DFT results

crystal, symmetry, case, method, ionisation energy [eV]
O6 Sr1 W2, "C2/m, #12", "(0 1 0)-oriented surface, d_slab = 17.6 Å", DFT (r2SCAN), 6.2
Mn3 Pt1 S8, "R-3m, #166", "nanosheet, number of layers: 1", HISS, 6.5